## hexagonal GaN, complex formed by the Ga vacancy and substitutional Sn on the Ga site, charge +1, spin 3/2, about Cs symmetry, nucleus: Ga with 4 N at 1.93 to 1.95 Å, 1.93 Å from the atom with the most spin, mean of 2 alike, the higher in isotropic coupling's size of 2 such
r²SCAN on HSE06 geometries results
remark: the ground state is unsure
quadrupole coupling eQVzz/h of ⁶⁹Ga: 8.99 MHz
net spin on the atom (in its Voronoi cell): -0.006 electrons